Calculated properties

(11-20) InZnSc surface (P6_3mc, No. 186), 4.5 Å film by PBEsol => WF 4.17 eV
(110) Heusler InNi2U surface, 4.5 Å film by LDA => WF 3.42 eV